La-substituted wurtzite ZnO (cation-site fraction 12.5%) with compensating cation vacancies (cation-site fraction 6.25%), stress-free, one quasi-random Zn39La6O48 cell by r2SCAN (remark: not checked against measurements) → longitudinal sound speed along c at open circuit 5.62 km/s
gaseous CuCl(N2)⁺, doublet, cation of: chloro(dinitrogen)copper by ωB97X-D3(BJ) → Cu-Cl distance 2.076 Å, Cu-N distance (center to ligand) 1.978 Å, Cl-Cu-N angle 172 degrees
vacancy-compensated Sr-doped Pca2₁ HfO2, Sr on 3.12% of cation sites and vacancies on 1.56% of O sites, (111) film at +1% biaxial strain, one quasi-random Hf31SrO63 cell, single domain, axis 1 the long one and 3 along the polarization as counted from fluorite by r2SCAN+rVV10 (remark: not checked against measurements) → piezoelectric constant e33 -1.32 C/m², piezoelectric constant e31 -1.77 C/m², piezoelectric constant e32 -1.56 C/m², piezoelectric constant e15 -0.32 C/m², piezoelectric constant e24 0.53 C/m²
BH2F adsorbed on the Mo(321) surface by detailed balance with unit sticking on optB88-vdW//rev-vdW-DF2 (remark: the same calculation in rev-vdW-DF2 missed its lab check on binding energies) → log10 of the desorption rate constant in s⁻¹ (200 °C) -3.0, log10 of the desorption rate constant in s⁻¹ (300 °C) 0.4, log10 of the desorption rate constant in s⁻¹ (400 °C) 2.8
the gas-phase reaction HfH4 + NH3 → HfH3(NH2) + H2 by transition-state theory on ωB97M(2)//PBE0-D3(BJ) (remark: not checked against measurements; the reactants first form a complex; the barrier from the reactants' complex may be much higher) → log10 of the rate per molecule in s⁻¹ under 100 Pa of the co-reactant (200 °C) 6.4, log10 of the rate per molecule in s⁻¹ under 100 Pa of the co-reactant (300 °C) 6.0, log10 of the rate per molecule in s⁻¹ under 100 Pa of the co-reactant (400 °C) 5.8
low-density amorphous InGaZnO4 (4.75 g/cm³), O atom (neighbours Zn at 1.80 Å (which has 3 O), Zn at 1.84 Å (3 O), In at 2.13 Å (6 O); 3.55 Å from the defect) at an O vacancy holding one H (charge +1; as H on metal; the missing O was bonded to 2 In and 1 Zn; nearest metals In at 1.7 Å, In at 2.4 Å, Ga at 3.1 Å, Zn at 3.3 Å and In at 3.6 Å) by r2SCAN (remark: not checked against measurements; a learned potential made the glass; without the cell's charged background, about 0.2 eV higher per unit of positive charge; with the core hole its sign may differ) → initial-state O 1s binding-energy shift (relative to its element's mean in the defect-free film) 0.01 eV, initial-state O 1s binding-energy shift (relative to the same atom without the defect) 0.70 eV
c-CeO2(111) (fluorite, Fm-3m, free-standing slab, 8 cation layers), bare by r2SCAN+rVV10 (remark: the same calculation in HSE06 missed its lab check; the k-mesh can miss a band edge) → ionisation energy (from the bulk band edge, mean of both faces) 6.68 eV
M-phase (P21/c) Hf0.5Zr0.5O2 (-101) film with 10 layers of metal ions and vacuum on both sides, Hf and Zr in alternate planes, bare by r2SCAN+rVV10 (remark: not checked against measurements; the k-mesh can miss a band edge) → electron affinity (from the bulk band edge, mean of both faces) 2.62 eV